First-principles data

Compound, Case, Method, Remark, Result
gaseous CuCl(C2H4), name: chloro(ethylene)copper, r2SCAN-D4//ωB97X-D3(BJ), not checked against measurements, first vertical ionization energy 9.33 eV; electron affinity at the fixed neutral geometry 0.16 eV; adiabatic electron affinity 0.57 eV; VDE of the anion 1.39 eV
gaseous ZrCp(NMe2), name: (cyclopentadienyl)(dimethylamido)zirconium, r2SCAN-D4//ωB97X-D3(BJ), not checked against measurements, first vertical ionization energy 5.63 eV; adiabatic ionization potential with rearrangement of the cation 5.22 eV; electron affinity at the fixed neutral geometry 0.30 eV
gaseous SbH2I, name: dihydridoiodoantimony, ωB97M-V//ωB97X-D3(BJ), not checked against measurements, first vertical ionization energy 9.15 eV; adiabatic ionization potential 9.10 eV; adiabatic electron affinity 1.36 eV
gaseous PCl4, name: phosphorus tetrachloride, ωB97M-V//ωB97X-D3(BJ), not checked against measurements, first vertical ionization energy 8.76 eV; adiabatic ionization potential 6.85 eV; electron affinity at the fixed neutral geometry 2.42 eV; adiabatic electron affinity 3.72 eV; VDE of the anion 4.58 eV